Simulation summary

| crystal | symmetry | case | method | calculated band gap [eV] | expt. |
|---|---|---|---|---|---|
| Pt2PdIn4 | R-3m | (10-11) surface plane, thickness t = 7.2 Å | HISS | 0.0 | - |
| LaPt2B2C | I4/mmm | (100) surface, 3.8 Å film | r2SCAN+SOC | 0.0 | bulk LaPt2B2C (LuNi2B2C type, I4/mmm): band gap = 0 eV (a metal, no gap) |
| MgCdHg3S5 | R3m | (11-20) surface plane, thickness t = 6.2 Å | HSE06 hybrid DFT | 2.2 | - |
| Sc3RuPt2 | P-3m1 | - | r2SCAN+SOC | 0.0 | - |
| Na4SeS3 | P3m1 | - | RS-DDH | 2.5 | - |
| LaRhNP | P4/nmm | (100) surface plane, thickness t = 5.8 Å | DFT (PBEsol) | 0.0 | - |
| ZrTaC | P2/m | - | HSE06 hybrid DFT | 0.0 | - |
| Pd2Ni | I4/mmm | (100) surface plane, thickness t = 5.4 Å | HSEsol | 0.0 | - |
| Ag5In4 | P-1 | - | DFT-LDA | 0.0 | - |
| SnGe2Si5 | I-42m | - | HSE06 hybrid DFT | 1.1 | - |
| antifluorite Mg2Ge | Fm-3m | (110) surface plane, thickness t = 6.7 Å | MGGAC | 0.4 | bulk Mg2Ge (antifluorite, Fm-3m): band gap = 0.54 eV (298 K, indirect) |
| Ti5Ru4Al | P4/mmm | - | HISS | 0.0 | - |